Simulation summary

We ran SevenNet-l3i5 (machine-learned potential) on TiAg2 (P4/nmm) and found that its bulk modulus is 102 GPa.
We ran DFT (PBEsol) on CsKO2 (C2/c) and found that its bulk modulus is 28 GPa.